Np-Bi compound NpBi3 (Pm-3m) / DFT (r2SCAN) (remark: with spin-orbit coupling) / energy above competing phases 82 meV/atom